m-HfO2, O-site N adjacent to interstitial H, lowest-energy configuration for each charge state by r2SCAN meta-GGA (remark: the pair may not be bound; its two charges lie on unlike sites or axes; not checked against measurements) → (0/2−) charge transition level above the VBM 3.78 eV, dε(0/-2)/dP, referenced to the VBM 21 meV/GPa, d[E_C − ε(0/-2)]/dP -15 meV/GPa
the reaction 15/2 Cu(s) + Si2H6(g) → 1/2 Cu15Si4(s) + 3 H2(g) by optB88-vdW//rev-vdW-DF2 (remark: not checked against measurements) → reaction energy (electronic) -0.63 eV, free energy change of the reaction at 200 °C, 1 bar of each gas -1.78 eV, free energy change of the reaction at 300 °C, 1 bar of each gas -1.99 eV, free energy change of the reaction at 400 °C, 1 bar of each gas -2.20 eV
CO on Si-terminated CoSi2(111) by optB88-vdW//rev-vdW-DF2 (remark: the same calculation in rev-vdW-DF2 missed its lab check) → ΔE_ads (negative for stable adsorption) -1.45 eV, formation energy relative to CH4(g), H2O(g) and H2(g) 1.18 eV
bare β-Si3N4 (0001) surface, C atom (in C5H7O2; bonded to H and 2 C, and to Si of the surface) of reacted acetylacetone (enol) (split into C5H7O2 (on N and Si) and H (on N)), adsorbate coverage of 0.67 per nm² by PBEsol ΔSCF on r2SCAN+rVV10 geometries (remark: not checked against measurements; the surface is metastable, as it has a lower form; other products may be lower) → chemical shift ΔE_b of the C 1s photoelectron line, taking C attached to H and 2 other C in gaseous acetylacetone as zero -0.26 eV
an O vacancy holding one H in amorphous InGaZnO4 of low density (5.24 g/cm³), charge -1, with H bonded to Ga at 1.63 Å, Zn at 1.76 Å, and 2.65 Å from the nearest O by r2SCAN meta-GGA (remark: a learned potential made the glass; this method's wavenumbers just missed their lab check) → top harmonic frequency among the H vibrations 1804 cm-1, Bader charge on H -0.45 e
wurtzite Zn0.67Mg0.33O with Sr on 4.17% of the cation sites, stress-free, one quasi-random Zn30Mg16Sr2O48 cell, single domain by HSE06 hybrid DFT (remark: not checked against measurements) → piezoelectric tensor component e33 1.36 C/m², piezoelectric tensor component e31 -0.57 C/m², piezoelectric tensor component e15 -0.42 C/m², thin-film piezoelectric stress constant e31,f (clamped) -1.30 C/m²
zinc-blende GaN with charge-compensating vacancies on 2.08% of the cation sublattice and 2.08% of the N sublattice, Ga47N47 cell at its equilibrium lattice parameters by r2SCAN meta-GGA (remark: not checked against measurements; sensitive to the k-mesh or electronic state) → relative energy (wurtzite phase = 0) 19.9 meV per formula unit
amorphous-phase As2Se3, reaction As-As + H2O → As-OH + H-As of one molecule with one As-As bond, at one 2.52 Å bond picked for a low transition state, with the attacked As bonded to 2 Se and 1 As, and the leaving As to 2 Se and 1 As at angles of 86° and 96° to the bond by r2SCAN+rVV10 (remark: a learned potential made the glass; includes a lasting rearrangement of the glass) → zero-point contribution to the precursor-state energy (referenced to the gas-phase molecule and pristine glass) 0.06 eV
amorphous oxide with a metal composition of In:Ga:Zn = 2:1:1, O vacancy (charge +1; the missing O was bonded to 1 In, 1 Ga and 1 Zn; nearest metals Ga at 1.7 Å, In at 1.9 Å, Zn at 2.0 Å, Ga at 3.2 Å and Zn at 3.5 Å) by HSE06 hybrid DFT (remark: not checked against measurements; a learned potential made the glass) → energy relative to the average of the two neighboring charge states (positive if this form is never stable) 1.27 eV
the gas-phase dissociative ionization e⁻ + GaHMe → GaH + CH3⁺ + 2 e⁻ by CCSD(T)//ωB97X-D3(BJ) (remark: not checked against measurements) → thermochemical threshold at 0 K 11.22 eV
antipolar orthorhombic (Pbca) HfO2 with Al on 6.25% of the cation sites and compensating vacancies on 1.56% of the O sites, clamped to the polar phase's (001) plane at -3% biaxial strain, in its own lowest orientation, one quasi-random Hf30Al2O63 cell by HSE06 on r2SCAN+rVV10 geometries (remark: not checked against measurements) → computed E_g (counting any defect levels) 5.3 eV
Ru(CH2CHCHCH2)(CO)3 + NH3 + H2 thermal ALD of Ru on an Ru(0001) substrate, reactants dosed in the order listed, doses: 10 Pa for 2 s then 100 Pa for 10 s then 100 Pa for 10 s, with 5 s purges by a mean-field microkinetic model on optB88-vdW//rev-vdW-DF2 (worse than guessing on published processes) (remark: this model missed its lab check; the precursor already loosens a ligand as it lands; the model has no sink for the precursor's carbon, so any that stays limits growth; no growth of Ru, with solid C favoured; that may be false, as this functional puts deposition too far uphill; not yet steady) → net Ru growth per cycle at 100 °C 0.0060 atoms/nm²
an O vacancy near the interface of HfO2 on Si(001), 2.7 Å into the amorphous HfO2 from interface 1, the upper (001) face of Si against HfO2, at a site bonded to 3 Hf by HSE06 hybrid DFT (remark: one site in one model; one charge is only metastable; a nearby site is lower; a lower state of another sort isn't counted; not converged with the cell's size; a lower structure may be missing; this method missed its lab check; includes rebonding) → offset ΔQ of the potential energy minima in the configuration coordinate diagram, +2/0 19.6 amu^½ Å
gaseous MgCl(NH2), name: amidochloromagnesium by CCSD(T)//ωB97X-D3(BJ) (remark: not checked against measurements) → vertical IE 9.27 eV, adiabatic ionization energy 8.98 eV, EA_v 0.19 eV, EA_ad 0.62 eV, anion vertical detachment energy 1.32 eV
wurtzite AlN with Si on 6.25% of the cation sites and compensating vacancies on 2.08% of the cation sites, stress-free, one quasi-random Al44Si3N48 cell by HSE06 hybrid DFT (remark: this method missed its lab check) → computed E_g (counting any defect levels) 4.0 eV
*SiBrCl3 → *SiCl3 + *Br on Mo3Si(110) (Si-terminated) by rev-vdW-DF2 (remark: not checked against measurements; an adsorbed state has a lower form, perhaps behind a barrier) → reaction energy with each species adsorbed separately -1.37 eV
Si27C18O45H54 model of porous organosilicate glass (SiCOH) with two methyls for every three silicon atoms, reaction Si-CH3 + HCl → Si-Cl + CH4 of one molecule with one Si-CH3 bond, at one 1.84 Å bond picked for a low transition state, with the attacked Si bonded to O at 1.62, O at 1.62, O at 1.63 and C at 1.84 Å, and the leaving C to 3 H and 1 Si at angles of 111°, 111° and 112° to the bond, with the molecule beside it, before it reacts by r2SCAN+rVV10 (remark: the glass is a bond-switching model) → net charge on the attacked Si by Bader partitioning 3.15 e, Bader charge of the leaving carbon -0.75 e, Bader charge q of the Cl from the incoming molecule -0.39 e, Bader effective charge of the H atom that undergoes transfer 0.37 e
gaseous B(CH2Ph)Cl2, name: (benzyl)dichloroborane by binary-encounter-Bethe (BEB) theory on Hartree-Fock orbitals with an ωB97M-V threshold (remark: not checked against measurements) → total electron ionization cross section at 10 eV 0.318 Å², total electron ionization cross section at 12 eV 1.04 Å², total electron ionization cross section at 15 eV 3.01 Å², total electron ionization cross section at 20 eV 7.70 Å², total electron ionization cross section at 30 eV 14.8 Å², total electron ionization cross section at 50 eV 20.9 Å²
Zn-Ta co-doped h-BN-like AlN (4.17% Zn, 2.08% Ta of cation sites), constrained to be planar, cell and ions relaxed to zero stress, single Al45Zn2TaN48 SQS cell by HSE06 on r2SCAN+rVV10 geometries (remark: this method missed its lab check) → computed E_g (counting any defect levels) 3.3 eV
gaseous WO2Cl2 by PBE0-D3(BJ) → W-O bond distance, center to ligand 1.687 Å, W-Cl bond distance, center to ligand 2.245 Å, q_IAO of the central W 1.67 e, atoms-in-molecules (AIM) charge of the central W atom 2.70 e
beta-WB (space group Cmcm) by PBEsol + Boltzmann transport (remark: the same calculation in r2SCAN missed its lab check) → ρ_a(295 K), phonon-limited 15.9 μΩ-cm, phonon-limited electrical resistivity along b at 295 K 12.1 μΩ-cm, electron-phonon resistivity at 295 K along [001] 11.5 μΩ-cm, direction-averaged phonon-limited resistivity at 295 K 12.9 μΩ-cm
hydrogenated amorphous SiCN with 39 atomic percent hydrogen (simulated as Si36N22C28H54), one NO molecule, at the saddle point in the ring of 12 Si, 5 C and 7 N atoms forming one cell's bottleneck, centered 1.37 Å from the closest atom of the undeformed glass, with a closest contact of 2.02 Å between O and H by r2SCAN+rVV10 (remark: the glass is a bond-switching model; the search can miss sites where the gas takes an electron or reacts; the top is approximate, as no saddle converged) → net Bader charge on the molecule -0.10 e, retained fraction of the free molecule's spin moment, m/m_free 0.96, bond length of the molecule 1.170 Å, maximum displacement d_max of any glass atom 1.12 Å, deformation energy of the glass 0.66 eV
gas-phase dissociation SiCl3(NHtBu)⁺ → SiCl2(NHtBu)⁺ + Cl by ωB97M-V//ωB97X-D3(BJ) (remark: not checked against measurements) → dissociation energy D_0 2.50 eV
hydroxylated (0001)-oriented wurtzite ZnO surface with 5.6 × 10¹⁴ bridging OH/cm², band of the rock of CH3 bonded to Si (mixed with the antisymmetric Si-C stretch of CH3 bonded to Si; the 2nd highest in wavenumber of 3 such; 2 modes per cell) at the reacting site after the step O-H* + SiMe3(NMe2) → O-SiMe3* + HNMe2, 1.1 nm² per periodic cell by DFT (PBEsol) (remark: not checked against measurements; the slab has an unscreened polarization field; the product may have lower forms) → IR intensity per cell with the field normal to the surface 1.5 km/mol